Computed values

hydroxylated α-Al2O3(0001), with 15.3 bridging OH per nm², reaction O-H* + Ge(OMe)4 → O-Ge(OMe)3* + MeOH (first ligand exchange), 1.37 nm² cell by RPBE//r2SCAN+rVV10 (remark: r2SCAN+rVV10 missed its lab check on barriers; a higher saddle may lie on the way; no saddle was found) -> effective activation barrier E_eff (maximum height of any state above any preceding state, desorption included) 1.07 eV
α-cristobalite SiO2(101) with 4.9 NH2 per nm², etch step (*O)3SiF + HF(g) + NH3(g) → (*O)2SiF2 + *OH + NH3(g) (HF breaking the Si-O back bond, with NH3 as the proton's relay), 1.63 nm² cell by rev-vdW-DF2//r2SCAN+rVV10 (remark: r2SCAN+rVV10 missed its lab check on barriers; a better way to the gas may need less; the surface is metastable, as it has a lower form) -> ΔE_overall (maximum of later-state minus earlier-state energy, incl. desorption) 1.29 eV
outward C migration at the mixed Si/Ti termination of C54-TiSi2(131), a < b < c convention, 1.4 C nm⁻², emergence from the most stable subsurface site at depth ≤ 2.15 Å to the most stable surface site by RPBE on rescaled rev-vdW-DF2 geometries (remark: not checked against measurements; a host atom moved far off its site; a lower minimum on the inner side makes the barrier from there higher; the highest saddle may be that of a move along the surface; the saddle leads to a state with a displaced host atom) -> overall activation energy (no ZPE) 0.26 eV
outward hopping of O at the Si termination of NbSi2(10-12), 1.0 O/nm², subsurface (≤ 2.15 Å deep) → surface, most stable site of each by rev-vdW-DF2 (remark: not checked against measurements; the saddle leads to a state with a displaced host atom) -> overall activation energy (no ZPE) 0.19 eV, barrier zero-point correction ΔZPE -0.01 eV
outward hopping of N at the Al termination of Al3Ta(110), weakest-bound N_ads of 3 per cell (4.3 atoms nm⁻²), starting 2.15–5 Å below the surface and ending in the first 2.15 Å below it, both at minimum-energy sites, coadsorbates staying on the surface by rev-vdW-DF2 (remark: not checked against measurements) -> overall activation energy (no ZPE) 0.65 eV, barrier zero-point correction ΔZPE -0.01 eV, frequency factor at 300 °C 5.9e+12 s⁻¹
HfF4(-111), ligand transfer F* + SiCl2(CH3)2 → Cl* + SiFCl(CH3)2, which hands Cl to a top Hf atom (originally bonded to 6 F), cell area 1.78 nm² by HSE06-D3(BJ)//r2SCAN+rVV10 (remark: r2SCAN+rVV10 missed its lab check on barriers; a more strongly bound state lies off this path) -> max_(i<j) (E_j − E_i) along the reaction path, including desorption 0.54 eV
CaF2(111), ligand transfer F* + Hhfac → hfac* + HF, which hands hfac to a top Ca atom (originally bonded to 7 F), cell area 1.52 nm² by rev-vdW-DF2//r2SCAN+rVV10 (remark: r2SCAN+rVV10 missed its lab check on barriers; a higher saddle may lie on the way; a lower path may exist; no saddle was found) -> max_(i<j) (E_j − E_i) along the reaction path, including desorption 0.95 eV
hydrogen in-diffusion at Mo(110), initial state: most stable surface site, final state: most stable subsurface site down to 2.15 Å, moving atom: the most weakly adsorbed of 6 H per cell (10.7 nm⁻²), others remain adsorbed by RPBE on rescaled rev-vdW-DF2 geometries (remark: not checked against measurements; the saddle leads to a state with another adatom moved) -> overall activation energy (no ZPE) 1.06 eV
outward diffusion of B at the Si-terminated tetragonal WSi2(112) surface, 1.2 B atoms/nm², from its most stable site 2.15 to 4.3 Å deep to that up to 2.15 Å deep by BEEF-vdW on rescaled rev-vdW-DF2 geometries (remark: not checked against measurements; a lower route may have been missed; the saddle leads to a state with a displaced host atom) -> overall activation energy (no ZPE) 0.95 eV
diffusion of N toward the bulk at the Al/Ru-terminated RuAl(110) surface, 1.3 N atoms/nm², from the lowest-energy site within 2.15 Å below the surface to the lowest-energy site at a depth of 2.15–4.3 Å by rev-vdW-DF2 (remark: not checked against measurements) -> overall activation energy (no ZPE) 1.45 eV, barrier zero-point correction ΔZPE -0.03 eV, frequency factor at 300 °C 8.9e+12 s⁻¹
inward diffusion of O at the Ru(0001) surface, the most weakly bound atom of an adsorbed layer of 15.7 O atoms/nm² (9 per cell), with the others left on the surface, from its most stable site on the surface to that up to 2.15 Å deep by RPBE on rescaled rev-vdW-DF2 geometries (remark: not checked against measurements) -> overall activation energy (no ZPE) 4.73 eV
S out-diffusion at the Rh(100) surface, sulfur at 1.7 atoms/nm², subsurface-to-surface, from the lowest-energy site 2.15–4.3 Å deep to the lowest-energy surface site by BEEF-vdW on rescaled rev-vdW-DF2 geometries (remark: not checked against measurements; the saddle leads to a state with a displaced host atom) -> overall activation energy (no ZPE) 0.22 eV
bulkward diffusion of Si at ε-TaN(10-11) (N termination), 1.2 Si per nm², inward diffusion, most stable site on the surface to most stable site at 2.15–4.3 Å depth by BEEF-vdW on rescaled rev-vdW-DF2 geometries (remark: not checked against measurements; the saddle leads to a state with a displaced host atom) -> overall activation energy (no ZPE) 8.23 eV
clean β-Ga2O3(010) surface, etch step *OH + *OH → *O + H2O(g) (H2O forming from OH and a neighbouring OH; once the site has reacted with 2 HCl), in-plane cell area of 1.37 nm² by rev-vdW-DF2//r2SCAN+rVV10 (remark: not checked against measurements; a higher saddle may lie on the way; includes a rearrangement after desorption; the initial surface may have a lower form; the saddle covers only a later part of the step; the surface is metastable, as it has a lower form) -> ΔE_overall (maximum of later-state minus earlier-state energy, incl. desorption) 2.25 eV
outward hopping of N at the Al termination of Al3Ti(110), 1.4 × 10¹⁴ N atoms/cm², migration from the most favorable site 2.15–5 Å deep to the most favorable one no deeper than 2.15 Å by rev-vdW-DF2 (remark: not checked against measurements) -> overall activation energy (no ZPE) 1.23 eV, barrier zero-point correction ΔZPE -0.01 eV, frequency factor at 300 °C 4.9e+12 s⁻¹
sixfold-coordinated site on GaF3(01-12), ligand transfer F* + TiCl4 → Cl* + TiFCl3, which hands Cl to a top Ga atom (originally bonded to 6 F), cell area 2.01 nm² by rev-vdW-DF2//r2SCAN+rVV10 (remark: r2SCAN+rVV10 missed its lab check on barriers; a higher saddle may lie on the way; a more strongly bound state lies off this path; the saddle covers only part of the step; the saddle may be that of another motion) -> max_(i<j) (E_j − E_i) along the reaction path, including desorption 0.95 eV
outward diffusion of H at the Co/Si-terminated CoSi2(110) surface, the most weakly bound atom of an adsorbed layer of 9.9 H atoms/nm² (8 per cell), with the others left on the surface, from its most stable site 2.15 to 4.3 Å deep to that up to 2.15 Å deep by rev-vdW-DF2 (remark: not checked against measurements) -> overall activation energy (no ZPE) 0.24 eV, barrier zero-point correction ΔZPE -0.05 eV, frequency factor at 300 °C 8.6e+12 s⁻¹
bulkward diffusion of O at tetragonal-phase MoSi2(110) (Mo/Si termination), initial state: most stable subsurface site down to 2.15 Å, final state: most stable site 2.15–4.3 Å deep, moving atom: the most weakly adsorbed of 3 O per cell (5.6 nm⁻²), others remain adsorbed by BEEF-vdW on rescaled rev-vdW-DF2 geometries (remark: not checked against measurements; metastable, as a structure with another adatom moved lies lower) -> overall activation energy (no ZPE) 2.90 eV
Au(111) with its terrace covered by 0.9 F per nm², etch step *AuF + *F → AuF2(g) (the Au is an adatom, and takes F from the terrace), cell area 1.16 nm² by rev-vdW-DF2//r2SCAN+rVV10 (remark: not checked against measurements; its electronic state is in doubt; the open-shell product is less sure) -> max_(i<j) (E_j − E_i) along the reaction path, including desorption 2.44 eV
diffusion of O toward the bulk at the Si/Ti-terminated Ti5Si3(0001) surface, initial state: most stable subsurface site down to 2.15 Å, final state: most stable site 2.15–4.3 Å deep, moving atom: the most weakly adsorbed of 5 O per cell (10.4 nm⁻²), others remain adsorbed by rev-vdW-DF2 (remark: not checked against measurements) -> overall activation energy (no ZPE) 2.27 eV, barrier zero-point correction ΔZPE -0.01 eV, frequency factor at 300 °C 6.2e+12 s⁻¹
Ta(110) with its terrace covered by 3.3 F per nm², etch step *TaOF + *F → TaOF2(g) (the Ta is an adatom, and takes F from the terrace), cell area 1.23 nm² by r2SCAN+rVV10 (remark: not checked against measurements; the open-shell product is less sure) -> max_(i<j) (E_j − E_i) along the reaction path, including desorption 5.26 eV
monoclinic ZrO2(001) bearing 7.5 bridging OH per nm² (hydroxylated), reaction O-H* + Ti(NMe2)4 → O-Ti(NMe2)3* + HNMe2 (first ligand exchange), simulation cell of area 1.07 nm² by HSE06-D3(BJ)//r2SCAN+rVV10 (remark: r2SCAN+rVV10 missed its lab check on barriers; no saddle was found; the barrier from the intact adsorbed state is unknown; the path ends above the lowest product, and the step's own rise may be far lower) -> effective activation barrier E_eff (maximum height of any state above any preceding state, desorption included) 0.29 eV
hydroxylated rutile SnO2(110), with 4.7 terminal OH and 4.7 bridging OH per nm², reaction O-H* + Ti(NMe2)4 → O-Ti(NMe2)3* + HNMe2 (first ligand exchange), 1.29 nm² cell by rev-vdW-DF2//r2SCAN+rVV10 (remark: r2SCAN+rVV10 missed its lab check on barriers; no saddle was found; sensitive to the slab's thickness; the barrier from the intact adsorbed state is unknown; the path ends above the lowest product, and the step's own rise may be far lower) -> ΔE‡_overall, largest rise from any state to a subsequent one, desorption step included 0.62 eV
Ge(111):H (1 H per top Ge), etch step (*Ge)GeF3 + HF(g) + HF(g) → *GeH + GeF4(g) + HF(g) (HF breaking the last Ge-Ge back bond, with a second HF as the proton's relay; once the site has reacted with 2 HF), in-plane cell area of 1.25 nm² by HSE06-D3(BJ)//r2SCAN+rVV10 (remark: r2SCAN+rVV10 missed its lab check on barriers; a better way to the gas may need less; other bonds change too; the product probably lies well above its usual form) -> ΔE_overall (maximum of later-state minus earlier-state energy, incl. desorption) 2.39 eV
bixbyite-structure In2O3(111) fluorinated to 3.4 F per nm², ligand transfer F* + SiCl2(CH3)2 → Cl* + SiFCl(CH3)2, which hands Cl to a top In atom (originally bonded to 3 O and 3 F), cell area 1.78 nm² by rev-vdW-DF2//r2SCAN+rVV10 (remark: r2SCAN+rVV10 missed its lab check on barriers; a more strongly bound state lies off this path; the reagent may bind far more strongly at the surface's O) -> max_(i<j) (E_j − E_i) along the reaction path, including desorption 0.84 eV
hydroxylated monoclinic HfO2 (-111) with terminal and bridging OH densities of 2.3 and 2.3 nm⁻² respectively, reaction O-H* + O-SiCl3* → (O)2SiCl2* + HCl (later ligand exchange; following O-H* + SiCl4 → O-SiCl3* + HCl; the grafted Si is bonded to two O of the surface), simulation cell of area 1.31 nm² by RPBE//r2SCAN+rVV10 (remark: r2SCAN+rVV10 missed its lab check on barriers; other bonds change too; the forward barrier counts from a state in which a bond has already changed; the path ends above the lowest product, and the step's own rise may be far lower; the saddle may be that of another motion) -> effective activation barrier E_eff (maximum height of any state above any preceding state, desorption included) 0.86 eV
β-Si3N4(0001) bearing 6.0 NH2 groups and 6.0 NH groups per nm², reaction N-H* + Ni(iPr-amd)2 → N-Ni(iPr-amd)* + HiPr-amd (first ligand exchange; iPr-amd = N,N'-diisopropylacetamidinato), surface supercell of 1.50 nm² by rev-vdW-DF2//r2SCAN+rVV10 (remark: r2SCAN+rVV10 missed its lab check on barriers; a higher saddle may lie on the way; a spin crossing wasn't calculated; its electronic state is in doubt; the path ends above the lowest product, and the step's own rise may be far lower) -> ΔE‡_overall, largest rise from any state to a subsequent one, desorption step included 2.09 eV
adsorbate-free Cu(111), reaction Cl* + AlMe2* → AlMe2Cl (ligand's removal by a reducing agent's fragment; following AlMe2Cl → AlMe2* + Cl*; the grafted Al is bonded to three Cu of the surface), surface supercell of 0.88 nm² by RPBE//r2SCAN+rVV10 (remark: not checked against measurements; no saddle was found) -> ΔE‡_overall, largest rise from any state to a subsequent one, desorption step included 0.00 eV
bare anatase TiO2(101), etch step *Ti + *OH + HCl(g) → *Ti-Cl + H2O(g) (HCl turning OH into H2O; once the site has reacted with 1 HCl), 1.16 nm² cell by r2SCAN+rVV10 (remark: not checked against measurements; a higher saddle may lie on the way; the barrier may be largely the molecule's release from another site) -> max_(i<j) (E_j − E_i) along the reaction path, including desorption 0.80 eV
N migration toward the Si/Ti-terminated (210) face of TiSi from just beneath it, axes b < c < a, 1.0 N atoms/nm², from its most stable site up to 2.15 Å deep to that on the surface by RPBE on rescaled rev-vdW-DF2 geometries (remark: not checked against measurements; a lower route may have been missed) -> overall activation energy (no ZPE) 0.68 eV
fluorinated (10-10)-oriented wurtzite ZnO, fluorine areal density 11.9×10¹⁴ cm⁻², ligand transfer F* + SiCl3(CH3) → Cl* + SiFCl2(CH3), which hands Cl to a top Zn atom (originally bonded to 4 F and 1 O), cell area 1.34 nm² by HSE06-D3(BJ)//r2SCAN+rVV10 (remark: r2SCAN+rVV10 missed its lab check on barriers; a more strongly bound state lies off this path; the surface is metastable, as it has a lower form) -> max_(i<j) (E_j − E_i) along the reaction path, including desorption 0.61 eV
boron in-diffusion at W(100), 1.2 B atoms/nm², from the lowest-energy site within 2.15 Å below the surface to the lowest-energy site at a depth of 2.15–4.3 Å by BEEF-vdW on rescaled rev-vdW-DF2 geometries (remark: not checked against measurements; a host atom moved far off its site; a lower route may have been missed) -> overall activation energy (no ZPE) 3.33 eV